DFT results

At the rev-vdW-DF2 level, the reaction CH3CH(CH3)NC(CH3)NC(CH2)CH3* + O* → CH3CH(CH3)NC(CH3)NC(CH2)CH2* + OH* on the Cu(111) surface (remark: not checked against measurements) shows a reaction energy (each species adsorbed separately) of -0.24 eV.
At the r²SCAN+rVV10 level, free-standing monolayer h-BN with a single B vacancy (in a periodic sheet of 71 atoms) shows a net spin moment of 1 μB, a size of the largest atomic moment that opposes the main one (in its PAW sphere) of 0.55 μB, a size of the largest atomic moment (in its PAW sphere) of 0.61 μB, a radius of the widest straight channel through the sheet (to the nuclei) of 1.55 Å and an out-of-plane buckling of 0.58 Å.
At the detailed balance with unit sticking on r²SCAN+rVV10//rev-vdW-DF2 level, the adsorbed TaI4 species on the N-terminated (10-11) facet of ε-phase TaN (remark: the same calculation in rev-vdW-DF2 missed its lab check on binding energies; some starts fell apart, so it may be short-lived) shows a log10 of the desorption rate constant in s⁻¹ (200 °C) of -42.2, a log10 of the desorption rate constant in s⁻¹ (300 °C) of -31.7 and a log10 of the desorption rate constant in s⁻¹ (400 °C) of -24.4.
According to r²SCAN, the complex formed by Ga-site Al and an O self-interstitial in monoclinic ZnGaInO4 (space group P2/m) (Ga and Zn ordered in rows, charge +1, C1 but nearly Cs symmetry, local vibrational mode: the 2nd highest of 3) (remark: its lab check passed, but had no case like this; a nearby empty level may soften the modes too much; may lie within the host's longitudinal optical band) has a harmonic wavenumber of 719 cm-1.
According to r²SCAN, diffusion of Ni along the fcc Ag Σ5 (310)[001] symmetric tilt GB (remark: this method missed its lab check) has an energy of the substitutional Ni above the most stable state of Ni there of 0.26 eV, an energy of the pair of substitutional Ni and a vacancy on Ag sites above the most stable state of Ni there of 0.77 eV and an energy of the Ni interstitial or interstitialcy above the most stable state of Ni there of 0.00 eV.
According to HSE06 on r²SCAN+rVV10 geometries, zinc- and titanium-codoped wurtzite GaN, with 12.5% and 12.5% of cation sites occupied, respectively (fully relaxed, single Ga36Zn6Ti6N48 SQS) (remark: this method missed its lab check) has a calculated band gap (counting any defect levels) of 2.4 eV.
At the RPBE ΔSCF on r²SCAN+rVV10 geometries level, a C atom (bonded to 3 H and Si; one of 2 alike) of intact adsorbed SiMe2(NMe2)2 on (111) surface of iridium with 25% of its fcc hollows occupied by oxygen in a 2×2 superstructure (surface coverage 0.98 nm⁻²) (remark: its lab check passed, but had no case like this) shows a core-level C 1s binding energy (from the Fermi level, calibrated to one measured line) of 284.29 eV.
According to ωB97M-V//ωB97X-D3(BJ), the gas-phase ion-pair formation e⁻ + H2CN → CH2⁻ + N⁺ + e⁻ (parent molecule: methaniminyl radical) (remark: not checked against measurements) has a thermochemical threshold energy at 0 K of 20.37 eV.
According to one-shot HSE06 on r²SCAN+rVV10 orbitals and geometries, a free-standing (-111) slab of monoclinic (P21/c) Hf0.5Zr0.5O2 with 5 cation layers (alternate-plane Hf/Zr ordering, 2×1 lateral supercell, bare surfaces) (remark: not checked against measurements; the k-mesh can miss a band edge) has an electron affinity (from the bulk band edge, mean of both faces) of 2.50 eV.
At the CCSD(T)//ωB97X-D3(BJ) level, the gas-phase dissociative ionization e⁻ + AgCl(N2) → Ag(N2) + Cl⁺ + 2 e⁻ (remark: not checked against measurements; a ligand is only loosely held, with no true bond) shows a thermochemical threshold energy at 0 K of 16.57 eV.
According to RPBE//r²SCAN+rVV10, the reaction InCp → In* + C5H5* (InCp = (cyclopentadienyl)indium) on bare Mo(110) (1.12 nm² cell) (remark: r2SCAN+rVV10 missed its lab check on barriers; a higher saddle may lie on the way; the adsorbed molecule has a nearly broken bond) has an activation barrier (from the adsorbed state) of 0.07 eV.
At the transition-state theory on rev-vdW-DF2//r²SCAN+rVV10 level, the reaction [C4H10O3P]H* + HfCp2Me2 → [C4H10O3P]Hf(C5H5)2Me* + CH4 (HfCp2Me2 = bis(cyclopentadienyl)dimethylhafnium) at a full inhibitor layer of butylphosphonic acid (bound by BuPO3H2 → PC4H10O3* + ½ H2; 5.4 per nm²) on W(110) (clean surface) (cell footprint 1.48 nm², gas pressure set to 10 Pa) (remark: not checked against measurements; from a constrained structure, not a true saddle; the final products' energy is unknown; with estimated vibrations) shows a log10 of the net rate per site in s⁻¹, ignoring competing reactions (150 °C) of -57.2, a log10 of the net rate per site in s⁻¹, ignoring competing reactions (250 °C) of -47.1 and a log10 of the net rate per site in s⁻¹, ignoring competing reactions (350 °C) of -40.1.